r2SCAN+rVV10 gives SiH2(NHtBu)2 adsorbed on bare Co(0001) (coverage 0.68 per nm², reacted: split into SiC8H21N2 (on Co) and H (on Co), 1 Si-H bond opened) (remark: this method missed its lab check; other products may be lower) a reactive adsorption energy from the gas (negative if exothermic) of -3.14 eV.

ωB97M-V//r2SCAN+rVV10 gives Hf(MeCp)2Me(OMe) adsorbed on Si(100)-(2×1), with one Cl on each dimer atom (coverage 0.42 per nm², reacted: split into HfC13H17OCl (with Cl from the surface, unbound) and CH3 (on Si), 1 Hf-C bond opened) (remark: not checked against measurements; other products may be lower) a reactive adsorption energy from the gas (negative if exothermic) of -1.99 eV.

ωB97M-V//r2SCAN+rVV10 gives HCHO adsorbed on α-cristobalite SiO2(101) with a mixed termination of 2.4 trimethylsiloxy and 2.4 OH nm⁻² (coverage 0.61 per nm², reacted: C2H5O (with CH3 from the surface, on Si)) (remark: not checked against measurements; one of several forms of this termination; other products may be lower) a reactive adsorption energy from the gas (negative if exothermic) of -2.31 eV.

rev-vdW-DF2//r2SCAN+rVV10 gives O2 adsorbed on Ge(100)-(2×1), with one OH and one H on each dimer, and every OH on the same side of the row (coverage 0.78 per nm², reacted: 2 of its O on 1 Ge, inserted into a surface bond, and in the surface 1 Ge-Ge bond opened) (remark: not checked against measurements; other products may be lower) a reactive adsorption energy from the gas (negative if exothermic) of -1.59 eV.

ωB97M-V//r2SCAN+rVV10 gives acetic acid adsorbed on hydroxylated wurtzite ZnO(10-10), with 3.0 terminal OH, 3.0 bridging OH and 3.0 H2O per nm² (coverage 0.75 per nm², reacted: split into C2H3O2 (on Zn) and H (on O), 1 O-H bond opened) (remark: not checked against measurements; other products may be lower) a reactive adsorption energy from the gas (negative if exothermic) of -1.12 eV.

rev-vdW-DF2//r2SCAN+rVV10 predicts that SiH(NMe2)3 adsorbed on bare β-Ga2O3(010) (coverage 0.73 per nm², reacted: split into SiC4H12N2 (on Ga and O), H (on Ga) and C2H6N (on Ga), 1 Si-H and 1 Si-N bonds opened) (remark: not checked against measurements; the surface is metastable, as it has a lower form; other products may be lower) has a reactive adsorption energy from the gas (negative if exothermic) of -3.33 eV.

r2SCAN+rVV10 gives EtSH adsorbed on bare bixbyite In2O3(111) (coverage 0.56 per nm², reacted: split into C2H5S (on In) and H (on O), 1 S-H bond opened) (remark: not checked against measurements; other products may be lower) a reactive adsorption energy from the gas (negative if exothermic) of -2.48 eV.

HSE06-D3//r2SCAN+rVV10 gives F2 on F-terminated monoclinic ZrO2(-111), 18.0 F per nm² (coverage 0.75 per nm², reacted: split into 2 × F (on Zr), 1 F-F bond opened) (remark: not checked against measurements; the surface is metastable, as it has a lower form; other products may be lower) a reactive adsorption energy from the gas (negative if exothermic) of -2.27 eV.